DFT results

r2SCAN with hybrid band edges gives Ti0.8Y0.2O1.63N0.18/4H-SiC (remark: a learned potential made the glass) a hole tunneling barrier of 1.326 eV.